## intermetallic Sc3PtCu2 (space group P-3m1, trigonal), (10-10) facet
DFT-r2SCAN results
workfunction: 3.37 eV

## La3Zn3Ge2SbO14 (space group P321, trigonal)
DFT-r2SCAN results
formation enthalpy: -2.44 eV atom⁻¹

## orthorhombic perovskite LaScO3
r²SCAN with independent particles and HSE06's gap, at 589 nm results
Δn at 589 nm (for hν < direct E_g): 0.037
n at 589 nm (for ħω < direct E_g): 2.08

## α-B2O3 (space group P3121), temperature: 300
DFT-HSE06 results
BTE-predicted c-direction phonon thermal conductivity κ_ph at 300 K in HSE06: 3.55 W/(m K)
measured: B2O3 (amorphous): thermal conductivity 0.52 W/(m K) (298 K, hot-wire)

## Ti2Si2O7 (space group C2/m, monoclinic)
HSE06, on the structure from r²SCAN+rVV10, of the electrons alone, at long wavelengths results
birefringence δ: 0.074
real part of the refractive index: 1.844

## Ca3TeO6 (space group P21/c, monoclinic)
r²SCAN+rVV10 results
V/N: 12.8 Å3/atom

## Ba6Sb3O2 (space group I4/mmm, tetragonal)
DFT-r2SCAN results
minimum plasma energy over polarizations: 0.25 eV
intermediate-to-maximum principal plasma frequency ratio: 1
flat-surface absorptance averaged over the solar spectrum: 76 %
T_vis (daylight, 10 nm thick film): 69 %
plasmonic FOM (−Re ε/Im ε) at 633 nm: 0.00
optical reflectivity at a wavelength of 633 nm: 21 %

## platinum selenide Pt3Se4 (space group R-3m, rhombohedral), (0001) facet
r²SCAN+D4 results
surface energy γ: 0.27 J/m²

## PaPt3 (space group P63/mmc)
Eliashberg theory (on r²SCAN's linear response, with PBEsol's spin-orbit correction) results
linear specific heat coefficient γ_el (r2SCAN, incl. any SOC correction): 5.80 mJ/(mol K²)
superconducting transition temperature from anisotropic Eliashberg theory in r2SCAN, including any correction for spin-orbit coupling: 0.0 K
EPC constant λ: 0.32
r2SCAN superconducting transition temperature from isotropic Eliashberg theory including any spin-orbit correction: 0.0 K
r2SCAN λ⟨ω²⟩ with spin-orbit correction where applied: 39 meV²
ω_log: 9.6 meV

## La5AsS4 (space group I4/mmm, tetragonal), (001) facet
DFT-r2SCAN results
surface energy γ: 0.64 J/m²

## L12 PdCu3 (space group Pm-3m)
DFT-r2SCAN results
elastic shear modulus: 53 GPa
elastic modulus: 145 GPa

## MgBe3Te4 (space group P-43m)
DFT-r2SCAN results
formation enthalpy: -0.55 eV atom⁻¹

## Hg2SnSiAs4 (space group I-4, tetragonal)
DFT-r2SCAN results
mean sound velocity (Debye average): 2.30 km s⁻¹
highest acoustic velocity v_max over all propagation directions: 4.09 km s⁻¹
minimum acoustic velocity v_min over all propagation directions: 1.63 km s⁻¹
polycrystalline acoustic impedance: 25.7 MRayl
κ_min (Cahill, 300 K): 0.48 W/(m K)

## Sc2Ni12P7 (space group P-6)
r²SCAN with the coupling to phonons results
r2SCAN Sommerfeld coefficient: 35.03 mJ/(mol K²)

## niobium nickel germanide Nb4NiGe (space group I422, tetragonal), (001) facet, ISPIN = 1
DFT-r2SCAN results
surface energy γ: 2.60 J/m²

## Ir2NbAl (space group P4/mmm)
DFT-r2SCAN results
density: 14.30 g/cc
decomposition energy ΔE_d (compound minus competing phases): -19 meV/atom
cohesive energy per atom: 6.94 eV atom⁻¹
DOS at E_F: 0.42 per eV per atom

## MgGeTeO6 (space group P-31c, trigonal)
Boltzmann equation in r²SCAN results
fraction of the phonon thermal conductivity carried by interband tunneling at 300 K (r2SCAN BTE): 3.22 %
max/min LTC anisotropy at 300 K (DFT-r2SCAN + BTE): 2.31
worst-direction phonon thermal conductivity k_ph at 300 K (Boltzmann transport, r2SCAN): 6.33 W/(m K)
r2SCAN average phonon linewidth-to-frequency ratio at 300 K: 1.2 %
directionally averaged lattice contribution to the thermal conductivity at 300 K (DFT, r2SCAN): 11.88 W/(m K)

## ZnGaAsS (space group R3m, rhombohedral), temperature: 300
DFT-r2SCAN results
largest principal value of the r2SCAN BTE lattice thermal conductivity tensor at 300 K: 20.02 W/(m K)
κ_L (avg., isotopically pure, 300 K, r2SCAN-BTE): 20.53 W/(m K)
four-phonon (4ph) share of scattering among the phonons responsible for heat transport at 300 K from the Peierls–Boltzmann equation in r2SCAN: 9.9 %
MFP below which phonons contribute 50% of κ_lat at 300 K (r²SCAN, BTE): 197.1 nm
aa component of the lattice thermal conductivity tensor at 300 K (BTE with r2SCAN force constants): 20.02 W/(m K)
BTE-calculated b-direction phonon thermal conductivity κ_ph at 300 K in r2SCAN: 20.02 W/(m K)

## intermetallic PtCu7 (space group Fm-3m, cubic)
DFT-r2SCAN results
formation enthalpy: -0.09 eV atom⁻¹

## actinium phosphide Ac6P5 (space group C2/m, monoclinic)
DFT-r2SCAN results
remark: the magnetic order is undecided
magnetization M: 0.08 μB per atom

## copper silicide Cu13Si2 (space group P-1, triclinic), (031) facet
r²SCAN+rVV10 results
surface energy γ: 1.64 J/m²

## Ag2HgSiSe2S2 (space group C2)
DFT-HSE06 results
computed E_g (direct): 1.42 eV

## As4Se3S3 (space group P21/m, monoclinic)
r²SCAN+rVV10 results
density: 4.46 g/cc
decomposition energy ΔE_d (compound minus competing phases): 50 meV/atom
cohesive energy per atom: 3.07 eV atom⁻¹
measured: As4Se3S3 (amorphous): density 3.92 g/cm³

## rubidium manganese oxide Rb2MnO4 (space group Pnma, orthorhombic)
r²SCAN+U results
remark: the magnetic order is undecided
magnetization M: 0.14 μB per atom